Simulation summary

Ge, gold at an interstitial site, charge +1 | r²SCAN | nearest-neighbor Au–Ge distance (6 Ge atoms) 2.55 Å